Simulation summary

At the HSE06+D3(BJ) level, Hf4SnS7Se3 (P3m1) shows a computed max. energy gap near EF of 1.120 eV and a computed energy separation between the highest filled and lowest empty states of 1.120 eV.
When Sb2Se3 (Pnma) is measured, the band gap is 1.2 eV (300 K). At the r²SCAN+rVV10 level, orthorhombic Sb2Se3 shows a computed max. energy gap near EF of 1.070 eV and a computed energy separation between the highest filled and lowest empty states of 1.070 eV.